Compound; Space group; Theory; Theoretical smallest direct gap [eV]; Hole mass (harmonic mean over directions) [m_e]
BaAuSeF; P4/nmm; HSE06 hybrid DFT; 1.446; 0.600